Calculated properties

r²SCAN + T-matrix and Boltzmann transport predicts that substitutional I (IC) in diamond (carbon) (charge +1, defect conc. 1E20 cm-3, w/o free-carrier scattering) (remark: this method missed its lab check on dopants that give free carriers) has a mean rate of pure mass-difference scattering of phonons by defects at 4 THz of 7.6 ns⁻¹, a mean rate of pure mass-difference scattering of phonons by defects at 6 THz of 160 ns⁻¹, a mean rate of pure mass-difference scattering of phonons by defects at 8 THz of 820 ns⁻¹, a mean rate of pure mass-difference scattering of phonons by defects at 12 THz of 99 ns⁻¹, a mean rate of pure mass-difference scattering of phonons by defects at 16 THz of 59 ns⁻¹ and a mean rate of pure mass-difference scattering of phonons by defects at 24 THz of 76 ns⁻¹.

r²SCAN + T-matrix and Boltzmann transport predicts that W replacing C (WC) in 3C-silicon carbide [F-43m, cubic] (1E20 defects/cm3 of charge +2, W relaxes away from the ideal site, phonon scattering by carriers not included) (remark: this method missed its lab check on dopants that give free carriers) has a mean rate of pure mass-difference scattering of phonons by defects at 2 THz of 4.0 ns⁻¹, a mean rate of pure mass-difference scattering of phonons by defects at 3 THz of 50 ns⁻¹, a mean rate of pure mass-difference scattering of phonons by defects at 4 THz of 720 ns⁻¹, a mean rate of pure mass-difference scattering of phonons by defects at 6 THz of 140 ns⁻¹, a mean rate of pure mass-difference scattering of phonons by defects at 8 THz of 66 ns⁻¹ and a mean rate of pure mass-difference scattering of phonons by defects at 12 THz of 78 ns⁻¹.